{"formula": "α-alumina", "sg": "R-3c", "case": "Mo_Al, net spin 1 μB at charge -2 and 0 μB at charge -3", "xc": "hybrid DFT (HSE06)", "remark": "such barriers missed their lab check, and real ones can be far lower", "Eb,n (classical, CC diagram, q = -2 before capture) [eV]": 0.18, "Marcus barrier height for electron trapping at the defect with charge -2 [eV]": 0.18}